RbRh3S5 (C2/m, No. 12) by r2SCAN shifted to the HSE06 gap -> calculated absorption onset relative to the band gap 0.41 eV, lowest photon energy with direct absorption coefficient α_dir ≥ 10 μm⁻¹ 1.78 eV, direct-transition absorption coefficient α(589 nm) 28 per μm, theoretical maximum power conversion efficiency of a 0.5 μm thick solar cell from direct absorption 21.0 %
Mg2ZrTiN4 (P2/m, No. 10) by r2SCAN shifted to the HSE06 gap -> calculated absorption onset relative to the band gap 1.07 eV, lowest photon energy with direct absorption coefficient α_dir ≥ 10 μm⁻¹ 2.89 eV, direct-transition absorption coefficient α(589 nm) 0.35 per μm, theoretical maximum power conversion efficiency of a 0.5 μm thick solar cell from direct absorption 11.2 %
GaAlSb2 (I-42d, No. 122) by r2SCAN+rVV10 shifted to the HSE06 gap -> calculated absorption onset relative to the band gap 0.23 eV, lowest photon energy with direct absorption coefficient α_dir ≥ 10 μm⁻¹ 2.30 eV, direct-transition absorption coefficient α(589 nm) 3.9 per μm, theoretical maximum power conversion efficiency of a 0.5 μm thick solar cell from direct absorption 24.0 %
Ba2ZnGeO (P21/m) by r2SCAN+rVV10 shifted to the HSE06 gap -> calculated absorption onset relative to the band gap 0.15 eV, lowest photon energy with direct absorption coefficient α_dir ≥ 10 μm⁻¹ 1.14 eV, direct-transition absorption coefficient α(589 nm) 27 per μm, theoretical maximum power conversion efficiency of a 0.5 μm thick solar cell from direct absorption 17.9 %